DFT (PBEsol) gives Al3InAs2P2 (P3m1) a hole effective mass (harmonic mean over directions) of 0.296 m_e.
DFT (r2SCAN) predicts that Rb2MgCdF6 (Fm-3m) (-2% biaxial strain in the (001) plane) (remark: doubtful: two programs disagree under PBEsol) has a hole effective mass (harmonic mean over directions) of 6.396 m_e.
DFT (r2SCAN) gives Ag3ScAs2O8 (C2/m) (+2.4% biaxial strain in the (100) plane) (remark: doubtful) a hole effective mass (harmonic mean over directions) of 3.676 m_e.
DFT (r2SCAN) gives RbMgAgTe2 (I-4m2) (remark: doubtful) a hole effective mass (harmonic mean over directions) of 0.898 m_e.
DFT (PBEsol) gives Zn3Be2S3Te2 (R3m) (+3.6% shear strain between [0001] and [1-100]) a hole effective mass (harmonic mean over directions) of 0.286 m_e, a strain energy of 2.266 meV atom⁻¹ and a shearing stress (τ) of 0.987 GPa.
DFT-LDA gives SrLi2GeSe4 (I-42m) (at 1.5 GPa) a hole effective mass (harmonic mean over directions) of 0.528 m_e.
hybrid DFT (HSE06) predicts that Nb6BaO16 (Amm2) (remark: doubtful) has a hole effective mass (harmonic mean over directions) of 2.198 m_e.
mBJ predicts that ScAgCr2O8 (I-4m2) (at 12 GPa) has a hole effective mass (harmonic mean over directions) of 2.016 m_e.
DFT-LDA gives ZnMgSe2 (P3m1) a hole effective mass (harmonic mean over directions) of 0.331 m_e.
N12 predicts that Zn3P2O8 (P-1) (-2.25% uniaxial strain along [010], other dimensions held) has a hole effective mass (harmonic mean over directions) of 2.014 m_e.
hybrid DFT (HSE06) gives Cs2NaScCl6 double perovskite (Fm-3m) (+2% biaxial strain in the (001) plane, other dimensions held) (remark: doubtful) a hole effective mass (harmonic mean over directions) of 1.927 m_e.
SG4 gives Ba3Ti2O7 (Imm2) (-1% biaxial strain in the (010) plane) (remark: doubtful) a hole effective mass (harmonic mean over directions) of 1.200 m_e.
DFT (r2SCAN) predicts that PbTiSr2O6 (R-3) (remark: doubtful) has a hole effective mass (harmonic mean over directions) of 1.832 m_e.
PBEsol+D3(BJ) gives C5H9NO3S (P1) a hole effective mass (harmonic mean over directions) of 2.328 m_e.
PBEsol+D3 gives Al2Ga3InN6 (R3) a hole effective mass (harmonic mean over directions) of 0.532 m_e.
DFT (r2SCAN) gives zircon-type YbAsO4 (+1.5% uniaxial strain along [001]) (remark: doubtful) a hole effective mass (harmonic mean over directions) of 2.674 m_e.